Computed values

Within r2SCAN, SrSi<sub>6</sub> (Cmcm, No. 63) is found to have a density of 3.15 g cm⁻³, an E<sub>compound</sub> − E<sub>competing</sub> phases of 105 meV atom⁻¹, a cohesive energy E<sub>c</sub> of 4.33 eV/atom and a N(E<sub>F</sub>) of 0.26 per eV per atom.
Rb<sub>2</sub>Ba<sub>2</sub>Sr<sub>2</sub>W<sub>2</sub>O<sub>11</sub> (C2, No. 5) was studied in r2SCAN, where its density equals 6.23 g cm⁻³ and its cohesive energy E<sub>c</sub> equals 5.70 eV/atom.
NaTl2InF6 (Fm-3m) was studied in r2SCAN, where its density equals 6.78 g cm⁻³, its E<sub>compound</sub> − E<sub>competing</sub> phases equals -35 meV atom⁻¹ and its cohesive energy E<sub>c</sub> equals 3.84 eV/atom.
CoNi<sub>5</sub>Ir (Cm, No. 8) was studied in r2SCAN, where its density equals 11.52 g cm⁻³, its E<sub>compound</sub> − E<sub>competing</sub> phases equals 14 meV atom⁻¹, its cohesive energy E<sub>c</sub> equals 5.02 eV/atom and its N(E<sub>F</sub>) equals 0.96 per eV per atom.